Computed values

DFT (r2SCAN) gives trigonal Co<sub>2</sub>Pd (space group P-3m1, No. 164) an ε″ (interband, 3 eV) of 11 and an ε″ (interband, 5 eV) of 4.6.

DFT (r2SCAN) gives tetragonal Sc<sub>2</sub>Pd<sub>2</sub>In (space group P4/mbm, No. 127) an ε″ (interband, 3 eV) of 11 and an ε″ (interband, 5 eV) of 9.3.